{"compound": "hydroxylated monoclinic HfO2(001), with 7.6 bridging OH per nm², then modified (OH replaced by Br: 3.8 per nm²)", "system": "recoil ejection of Br from the surface, 1.06 nm² slab at 0 K, Br launched at 6.37 eV along the outward normal from 0.87 Å below the top atom, 2 bonds to substrate Hf, single run", "method": "r2SCAN molecular dynamics", "remark": "the fragment may still share charge with the slab where its flight was stopped", "greatest force pulling the Br back [eV/Å]": 2.29, "rise of the Br at the greatest force [Å]": 0.84, "angle of its flight from the normal (as the Br comes clear) [degrees]": 6, "kinetic energy of its lateral motion (as the Br comes clear) [eV]": 0.01, "kinetic energy of the slab (as the Br comes clear) [eV]": 0.14, "largest displacement in the slab (as the Br comes clear) [Å]": 0.82}
{"compound": "a-InGaZnO4, initially bare, after adding HBr at 1.7 nm⁻²", "system": "recoil ejection of Br from the surface, 4.917 eV Br recoil perpendicular to and away from the surface, site 0.52 Å below the outermost atom, 1 Br–Ga surface bond, cell area 1.16 nm², 0 K, one run", "method": "r2SCAN molecular dynamics", "remark": "a learned potential made the glass", "greatest force pulling the Br back [eV/Å]": 2.14, "rise of the Br at the greatest force [Å]": 0.73, "angle of its flight from the normal (as the Br comes clear) [degrees]": 30, "kinetic energy of its lateral motion (as the Br comes clear) [eV]": 0.20, "kinetic energy of the slab (as the Br comes clear) [eV]": 0.33, "largest displacement in the slab (as the Br comes clear) [Å]": 0.89}